RPBE gives Mo on Ni's site in NiSi in Pnma (remark: not checked against measurements) a formation energy relative to the most stable Mo site in the extreme Ni-rich limit, where a native defect has zero formation energy of 0.00 eV, a formation energy relative to the most stable Mo site in the extreme Si-rich limit, where a native defect has zero formation energy of 0.00 eV and a defect formation energy relative to the lowest-energy Mo site, with chemical potentials halfway between their extremes of 0.00 eV.